Calculated properties

| Crystal | Space group | Case | Functional | Formation energy per atom [eV atom⁻¹] |
|---|---|---|---|---|
| hexagonal WMo$_{6}$Re$_{2}$C$_{9}$ (tungsten molybdenum rhenium carbide) | P-6m2, #187 | - | DFT-r2SCAN | -0.07 |
| monoclinic Hf$_{5}$Ti$_{2}$B$_{2}$ (hafnium titanium boride) | C2/m, #12 | - | DFT-r2SCAN | -0.29 |
| monoclinic Cu$_{2}$Au$_{2}$TiO$_{4}$ (copper gold titanium oxide) | P2$_{1}$/m, #11 | - | r²SCAN+U | -1.39 |
| orthorhombic InNb$_{3}$O$_{6}$ (indium niobium oxide) | Cmcm, #63 | - | DFT-r2SCAN | -2.31 |
| monoclinic Ba$_{3}$Ni$_{3}$As$_{4}$ (barium nickel arsenide) | C2/m, #12 | - | DFT-r2SCAN | -0.89 |
| tetragonal W$_{5}$Ge$_{3}$ (tungsten germanide) | I4/mcm, #140 | no spin | DFT-r2SCAN | 0.23 |
| orthorhombic Nb-Re-Rh compound NbRe$_{2}$Rh$_{5}$ | Pmmn, #59 | - | DFT-r2SCAN | -0.38 |
| monoclinic Ru$_{2}$VO$_{6}$ (ruthenium vanadium oxide) | C2/m, #12 | - | r²SCAN+U | -1.61 |